Crystal & Case & Theory & Remark & Mean Cl-Zr ICOHP (added Cl bonded to 2 Zr) [eV] & Mean Cl-Zr bond order ICOBI (added Cl bonded to 2 Zr) \\
\hline
OH-covered m-ZrO$_2$($\bar{1}$11) with 4.5 nm⁻² bridge-bonded OH, after one-for-one Cl-for-OH exchange of 4.5 OH nm⁻² & cell area 1.33 nm² & r2SCAN+rVV10 & from a provisional projection & -2.79 & 0.45 \\